Calculations on CrSrCl₄ [#140] with r2SCAN+U yield a net moment of 0.0 μB/atom.

Calculations on HgF₃ [#221] with DFT (PBE) yield a net moment of 0.0 μB/atom.

As measured, TiO2 (Pbca) has a band gap of 3.2 eV (brookite). Calculations on brookite (titanium dioxide) with r2SCANh yield a calculated band gap of 3.6 eV.

Calculations on NbCsTe₃ [#20] with r2SCAN meta-GGA yield a volume of 37 Å³/atom.